{"formula": "LaCuSeTe", "sg": "R-3m", "xc": "HSE", "calculated smallest direct gap [eV]": 1.611, "hole mass (harmonic mean over directions) [m_e]": 0.471}
{"formula": "Cu2LiSbS4", "sg": "I-42m, no. 121", "case": "using the LiCu2BiS4 cell parameters", "xc": "r2SCAN-L", "calculated smallest direct gap [eV]": 0.156}
{"formula": "Ba4As2HBr", "sg": "R-3m", "xc": "LDA", "calculated smallest direct gap [eV]": 1.167}
{"formula": "RbCuS", "sg": "P63/mmc", "xc": "HSE03", "calculated smallest direct gap [eV]": 1.314, "hole mass (harmonic mean over directions) [m_e]": 0.362, "shear modulus (Hill average) [GPa]": 25.66, "Young's modulus (Hill average) [GPa]": 63.58, "elastic constant C11 [GPa]": 97.39, "elastic constant C12 [GPa]": 31.53}
{"formula": "ordered In0.5Al0.5N", "sg": "Cm, no. 8", "experimental value": "In0.5Al0.5N (alloy, wurtzite, P63mc): optical gap = 2.56 eV (film, sputtered on sapphire, degenerate n-type 10^20-10^21 cm-3, Burstein-Moss shifted)", "xc": "GLLB-SC", "calculated smallest direct gap [eV]": 2.347}
{"formula": "chalcopyrite zinc silicon nitride", "xc": "HSE", "calculated smallest direct gap [eV]": 4.832}
{"formula": "PbLa2SrO6", "sg": "R-3, no. 148", "xc": "PBEsol0", "calculated smallest direct gap [eV]": 5.116}
{"formula": "ordered Cd0.5Zn0.5Te", "sg": "P-4m2, no. 115", "xc": "WC", "calculated smallest direct gap [eV]": 0.691}